Simulation summary

We ran r²SCAN on CaLa2Pt2 (P4/mbm) and found that its energy of formation is -1.02 eV/atom.
When Na3LiZnTeO6 (C2, No. 5) is calculated with r²SCAN, the nearest neighbours (Te–O) is 1.94 Å, the nearest neighbours (Zn–O) is 2.13 Å, the nearest neighbours (Li–O) is 2.17 Å and the nearest neighbours (Na–O) is 2.30 Å.
We ran r2SCAN+rVV10 on Sm3CBr5 (P-1, No. 2) and found that its energy of formation is -1.83 eV/atom.
When La3AsS5Br2 (Cc, No. 9) is calculated with r2SCAN+rVV10, the mean electron mass is 2.20 m_e.
We ran r²SCAN on Ba2Ag3Al4Ge (P-4m2, No. 115) and found that its states at the Fermi level per eV per atom of its element (Ba 5d) is 0.81, its states at the Fermi level per eV per atom of its element (Ag 4d) is 0.083, its states at the Fermi level per eV per atom of its element (Al 3p) is 0.68, its states at the Fermi level per eV per atom of its element (Ge 4s) is 0.087 and its states at the Fermi level per eV per atom of its element (Ge 4p) is 0.42.
We ran r²SCAN on La2AuSn (Amm2, No. 38) and found that its unscreened plasma energy of free electrons is 2.44 eV, its least unscreened plasma energy over polarisations is 1.83 eV, its lowest plasmon is 12.09 eV, its sunlight absorbed by an opaque piece is 50 %, its daylight through a 10 nm film is 29 % and its width of hyperbolic range is 0.00 eV.
We ran r²SCAN on the 119Sn Mössbauer spectrum of Y8Sn5P (I-4) and found that its mean isomer shift against CaSnO3 or SnO2 is 1.83 mm/s.
When RbGeSbTe3 (P2_1/m, No. 11) is calculated with r2SCAN+rVV10, the band centre from the valence band top (filled shells, Sb 5s) is -8.53 eV, the electrons per atom (filled shells, Sb 5p) is 2.6, the electrons per atom (filled shells, Te 5s) is 1.8, the band centre from the valence band top (filled shells, Te 5s) is -10.88 eV, the electrons per atom (filled shells, Te 5p) is 4.4 and the band centre from the valence band top (filled shells, Te 5p) is -2.28 eV.
We ran r²SCAN on PtAuF6 (C2/c, No. 15) and found that its electron density of states mass is 13 m_e, its effective density of conduction states at 300 K is 1.2e+21 per cm³, its distance to the next conduction band of its spin is 0.00 eV, its distance to the conduction bottom of the other spin is 1.78 eV, its hole mass is 3.6 m_e and its hole density of states mass is 4.2 m_e.
We ran r²SCAN on Na3TbBi2S6 (C2/m) and found that its distance to the next valence band is 0.40 eV.
We ran r²SCAN on Zr4MnCu3 (P4/mmm, No. 123) and found that its electrons per atom (filled shells, Zr 4d) is 3.2, its band centre from the Fermi level (filled shells, Zr 4d) is -1.99 eV, its electrons per atom (filled shells, Mn 3d) is 5.6, its band centre from the Fermi level (filled shells, Mn 3d) is -2.70 eV, its electrons per atom (filled shells, Cu 3d) is 9.6 and its band centre from the Fermi level (filled shells, Cu 3d) is -3.38 eV.
When PdIBr4 (P-1, No. 2) is calculated with r2SCAN+rVV10, the field gradient Vzz (I) is 158 ×10²¹ V/m², the field gradient's asymmetry (I) is 0.07, the quadrupole coupling size (I) is 2635 MHz and the highest NQR line (I) is 790 MHz.
When CsSrP (P4/nmm, No. 129) is calculated with r2SCAN+rVV10, the volume is 38.1 Å³/atom.
We ran r2SCAN+rVV10 on PdSO4 (Cc, No. 9) and found that its mean electron mass is 1.30 m_e.
We ran r²SCAN on Cr2Ni9Zn (P4/mmm, No. 123) and found that its colour CIELAB (L*) is 87, its colour CIELAB (a*) is -1, its colour CIELAB (b*) is 4 and its colour CIELAB (C*) is 4.
We ran r²SCAN on SrPd4Ge (C2/m) and found that its electrons per atom (filled shells, Pd 4d) is 9.4, its band centre from the Fermi level (filled shells, Pd 4d) is -2.79 eV, its electrons per atom (filled shells, Ge 4s) is 1.5, its band centre from the Fermi level (filled shells, Ge 4s) is -9.01 eV, its electrons per atom (filled shells, Ge 4p) is 2.7 and its band centre from the Fermi level (filled shells, Ge 4p) is -3.87 eV.
When ordered Ba0.5Sr0.5MgIn (P-3m1, No. 164) is calculated with r²SCAN, the interband ε2 (3 eV) is 12 and the interband ε2 (5 eV) is 3.0.
We ran r2SCAN+rVV10 on FeTaTe4 (C2/m, No. 12) and found that its sizes of spin moments (with spin-orbit coupling, Fe) is 1.84 μB.
We ran r²SCAN on NiZnSi (P4/nmm, No. 129) and found that its colour CIELAB (L*) is 75, its colour CIELAB (a*) is -2, its colour CIELAB (b*) is 4 and its colour CIELAB (C*) is 4.
When RbAgMoCl6 (P312) is calculated with r2SCAN+U+rVV10, the effective density of valence states at 300 K is 1.8e+20 per cm³, the distance to the next valence band of its spin is 0.00 eV and the distance to the valence top of the other spin is 0.20 eV.
We ran r2SCAN+rVV10 on MoTe2 (P-6m2, No. 187) and found that its electron density of states mass is 2.6 m_e, its effective density of conduction states at 300 K is 1.1e+20 per cm³, its distance to the next conduction band is 0.54 eV, its hole mass is 1.1 m_e, its hole density of states mass is 2.0 m_e and its effective density of valence states at 300 K is 7.1e+19 per cm³.
We ran r2SCAN+rVV10 on Rb2Cr2GeSe6 (C2/m) and found that its mean electron mass is 1.50 m_e.
When Ag6CuSe4 (I-42m, No. 121) is calculated with r²SCAN, the reflectance (450 nm) is 30 %, the reflectance (550 nm) is 31 %, the reflectance (633 nm) is 28 % and the reflectance (650 nm) is 27 %.
We ran r2SCAN+U shifted to the HSE06 gap on KBa2UO5 (Immm, No. 71) and found that its onset of direct absorption at 1 per μm is 4.05 eV, its computed onset above band gap is 0.65 eV, its onset of direct absorption at 10 per μm is 5.36 eV, its direct absorption at 589 nm is 0.00 per μm and its efficiency of an ideal solar cell 0.5 μm thick by direct absorption is 0.6 %.
We ran r²SCAN on V3Co2Pt2 (Cmmm, No. 65) and found that its electrons per atom (filled shells, V 3d) is 3.9, its band centre from the Fermi level (filled shells, V 3d) is -1.97 eV, its electrons per atom (filled shells, Co 3d) is 7.8, its band centre from the Fermi level (filled shells, Co 3d) is -2.55 eV, its electrons per atom (filled shells, Pt 5d) is 8.9 and its band centre from the Fermi level (filled shells, Pt 5d) is -4.15 eV.
We ran r²SCAN on MgPdAs (F-43m, No. 216) and found that its energy of formation is -0.59 eV/atom.
When LaZn2Ga2 (I4/mmm) is calculated with r²SCAN, the permittivity at 633 nm (ε1) is -4.5 and the permittivity at 633 nm (ε2) is 26.
We ran r²SCAN on Ca2AuZn6 (P-3m1, No. 164) and found that its interband ε2 (0.5 eV) is 127, its interband ε2 (0.75 eV) is 66, its interband ε2 (1 eV) is 43, its interband ε2 (1.25 eV) is 35, its interband ε2 (1.5 eV) is 32 and its interband ε2 (2 eV) is 15.
When C9H15NO2 (P1, No. 1) is calculated with r2SCAN+rVV10, the elastic constant (C24) is -0.7 GPa, the elastic constant (C25) is -3.1 GPa, the elastic constant (C26) is 1.5 GPa, the elastic constant (C34) is -0.8 GPa, the elastic constant (C35) is 4.2 GPa and the elastic constant (C36) is -1.1 GPa.
We ran HSE on Rb3MnIn3Br8 (R-3m, No. 166) and found that its sizes of the largest moments within atomic spheres (Mn) is 4.60 μB.
When LiBaHgF6 (P312) is calculated with r²SCAN, the quadrupole coupling size (Ba) is 31.2 MHz, the highest NQR line (Ba) is 15.6 MHz, the field gradient Vzz (F) is 12.2 ×10²¹ V/m² and the field gradient's asymmetry (F) is 0.14.
We ran r²SCAN on Tm(HCO2)3 (R3m) and found that its mean Bader basin volume (Tm) is 12.2 Å³, its mean Bader basin volume (H) is 4.0 Å³, its mean Bader basin volume (C) is 5.6 Å³ and its mean Bader basin volume (O) is 12.9 Å³.